Calculated properties

We ran Boltzmann equation in r²SCAN on Rb2K3TlCd2Ga2Se8 (P21) (temperature: 300) and found that its average lattice thermal conductivity at 300 K from the Boltzmann transport equation with r2SCAN is 0.27 W/m·K, its lowest principal lattice thermal conductivity at 300 K from the phonon Boltzmann equation with r2SCAN force constants is 0.22 W/m·K, its highest-to-lowest directional ratio of lattice thermal conductivity κ_l at 300 K obtained by solving the BTE with r2SCAN force constants is 1.67, its mean relative spectral width of the phonon modes at 300 K from Boltzmann transport theory at the r²SCAN level is 6.43 % and its off-diagonal share of the lattice thermal conductivity at 300 K from r2SCAN Boltzmann transport is 55.23 %. We ran Boltzmann equation in r²SCAN on MgZn2O3 (Imm2) (temperature: 300) and found that its average lattice thermal conductivity at 300 K from the Boltzmann transport equation with r2SCAN is 34.11 W/m·K, its lowest directional κ_L at 300 K (r2SCAN) is 30.2 W/m·K, its highest-to-lowest directional ratio of lattice thermal conductivity κ_l at 300 K obtained by solving the BTE with r2SCAN force constants is 1.29, its mean relative spectral width of the phonon modes at 300 K from Boltzmann transport theory at the r²SCAN level is 0.96 % and its off-diagonal share of the lattice thermal conductivity at 300 K from r2SCAN Boltzmann transport is 0.85 %. We ran Boltzmann equation in r²SCAN on orthorhombic ZnGa2GeN4 (Pmn21) (temperature: 300) and found that its average lattice thermal conductivity at 300 K from the Boltzmann transport equation with r2SCAN is 91.44 W/m·K, its lowest directional κ_L at 300 K (r2SCAN) is 89.1 W/m·K, its highest-to-lowest directional ratio of lattice thermal conductivity κ_l at 300 K obtained by solving the BTE with r2SCAN force constants is 1.06, its mean relative spectral width of the phonon modes at 300 K from Boltzmann transport theory at the r²SCAN level is 0.45 % and its off-diagonal share of the lattice thermal conductivity at 300 K from r2SCAN Boltzmann transport is 0.26 %. We ran Boltzmann equation in r²SCAN+D4 on trigonal Al4V2O11 (P321) (temperature: 300) and found that its average lattice thermal conductivity at 300 K from the Boltzmann transport equation with r2SCAN is 8.67 W/m·K, its smallest principal value of the lattice thermal conductivity tensor at 300 K from r²SCAN with van der Waals interactions is 2.03 W/m·K, its highest-to-lowest directional ratio of lattice thermal conductivity κ_l at 300 K obtained by solving the BTE with r2SCAN force constants is 5.90, its mean phonon Γ/ω (r2SCAN+vdW, 300 K) is 1.3 % and its off-diagonal share of the lattice thermal conductivity at 300 K from r2SCAN Boltzmann transport is 4.48 %. We ran Boltzmann equation in r²SCAN on VO(SO4) (P21/c) (temperature: 300) (remark: without scattering by spins) and found that its average lattice thermal conductivity at 300 K from the Boltzmann transport equation with r2SCAN is 7.13 W/m·K, its lowest principal lattice thermal conductivity at 300 K from the phonon Boltzmann equation with r2SCAN force constants is 3.38 W/m·K and its highest-to-lowest directional ratio of lattice thermal conductivity κ_l at 300 K obtained by solving the BTE with r2SCAN force constants is 2.77. When monoclinic CuAsTeSe (P21/c) (temperature: 300) is calculated with Boltzmann equation in r²SCAN+rVV10, the average lattice thermal conductivity at 300 K from the Boltzmann transport equation with r2SCAN is 2.78 W/m·K, the lowest principal lattice thermal conductivity at 300 K from the phonon Boltzmann equation with r2SCAN force constants is 0.90 W/m·K, the highest-to-lowest directional ratio of lattice thermal conductivity κ_l at 300 K obtained by solving the BTE with r2SCAN force constants is 4.26, the mean relative spectral width of the phonon modes at 300 K from Boltzmann transport theory at the r²SCAN level is 1.80 % and the off-diagonal share of the lattice thermal conductivity at 300 K from r2SCAN Boltzmann transport is 4.27 %. When Tl2GaTi(AsO4)3 (P213) (temperature: 300) is calculated with Boltzmann equation in r²SCAN, the average lattice thermal conductivity at 300 K from the Boltzmann transport equation with r2SCAN is 0.99 W/m·K, the lowest principal lattice thermal conductivity at 300 K from the phonon Boltzmann equation with r2SCAN force constants is 0.99 W/m·K, the highest-to-lowest directional ratio of lattice thermal conductivity κ_l at 300 K obtained by solving the BTE with r2SCAN force constants is 1.00, the mean relative phonon linewidth at 300 K (r2SCAN) is 5.8 % and the r2SCAN coherence fraction κ_C/(κ_P + κ_C) at 300 K is 79 %. When rhombohedral LuAgMgTe3 (R3m) (temperature: 300) is calculated with Boltzmann equation in r²SCAN, the average lattice thermal conductivity at 300 K from the Boltzmann transport equation with r2SCAN is 1.04 W/m·K, the lowest principal lattice thermal conductivity at 300 K from the phonon Boltzmann equation with r2SCAN force constants is 0.81 W/m·K, the highest-to-lowest directional ratio of lattice thermal conductivity κ_l at 300 K obtained by solving the BTE with r2SCAN force constants is 1.44, the mean relative spectral width of the phonon modes at 300 K from Boltzmann transport theory at the r²SCAN level is 7.97 % and the off-diagonal share of the lattice thermal conductivity at 300 K from r2SCAN Boltzmann transport is 11.01 %. When Ga4Zr3O12 (C2/m) (temperature: 300) is calculated with Boltzmann equation in r²SCAN, the average lattice thermal conductivity at 300 K from the Boltzmann transport equation with r2SCAN is 6.73 W/m·K, the lowest directional κ_L at 300 K (r2SCAN) is 4.30 W/m·K, the highest-to-lowest directional ratio of lattice thermal conductivity κ_l at 300 K obtained by solving the BTE with r2SCAN force constants is 2.26, the mean relative spectral width of the phonon modes at 300 K from Boltzmann transport theory at the r²SCAN level is 2.18 % and the off-diagonal share of the lattice thermal conductivity at 300 K from r2SCAN Boltzmann transport is 7.44 %. We ran Boltzmann equation in r²SCAN on trigonal Li3Sr2NbP4 (P-3m1) (temperature: 300) and found that its average lattice thermal conductivity at 300 K from the Boltzmann transport equation with r2SCAN is 3.47 W/m·K, its lowest principal lattice thermal conductivity at 300 K from the phonon Boltzmann equation with r2SCAN force constants is 3.15 W/m·K, its highest-to-lowest directional ratio of lattice thermal conductivity κ_l at 300 K obtained by solving the BTE with r2SCAN force constants is 1.30, its mean relative spectral width of the phonon modes at 300 K from Boltzmann transport theory at the r²SCAN level is 1.70 % and its off-diagonal share of the lattice thermal conductivity at 300 K from r2SCAN Boltzmann transport is 4.67 %. When triclinic Cu3V4WO16 (P-1) (temperature: 300) is calculated with Boltzmann equation in r²SCAN (remark: without scattering by spins), the average lattice thermal conductivity at 300 K from the Boltzmann transport equation with r2SCAN is 2.63 W/m·K, the lowest principal lattice thermal conductivity at 300 K from the phonon Boltzmann equation with r2SCAN force constants is 1.79 W/m·K and the highest-to-lowest directional ratio of lattice thermal conductivity κ_l at 300 K obtained by solving the BTE with r2SCAN force constants is 2.18. When Be3TeSe2 (Imm2) (temperature: 300) is calculated with Boltzmann equation in r²SCAN+rVV10, the average lattice thermal conductivity at 300 K from the Boltzmann transport equation with r2SCAN is 47.63 W/m·K, the smallest principal value of the lattice thermal conductivity tensor at 300 K from r²SCAN with van der Waals interactions is 40.3 W/m·K, the highest-to-lowest directional ratio of lattice thermal conductivity κ_l at 300 K obtained by solving the BTE with r2SCAN force constants is 1.45, the mean relative spectral width of the phonon modes at 300 K from Boltzmann transport theory at the r²SCAN level is 0.25 % and the off-diagonal share of the lattice thermal conductivity at 300 K from r2SCAN Boltzmann transport is 0.13 %.